AlFeRu2 (space group Fm-3m), biaxial ε∥ = -1.6%, (110) plane by HISS (remark: not the ground state) => magnetic moment 1.1 μ_B/atom
MoFe3B4 (space group P-1) by PBEsol => mean atomic volume 9 Å^3/atom
BrCoLaNb2O7 (space group P4/mmm), biaxial ε∥ = +0.75%, (001) plane by PET-OMat-S (machine-learned potential) => mean atomic volume 16 Å^3/atom
Al4CoNi3 (space group Pmmm), biaxial ε∥ = +2%, (100) plane by PBEsol => density of states within about 0.2 eV of the Fermi energy 0.474 states/eV per atom, average of the two in-plane principal stresses (tension taken as positive) 4.345 GPa